The (110) surface plane of MoSi2-type Zr$_{2}$Pd was studied in r²SCAN+rVV10, where its work function Φ equals 3.9 eV. The (111) face of Be₂AgTi₂ [P4/mbm] was studied in r2SCAN, where its work function Φ equals 4.0 eV.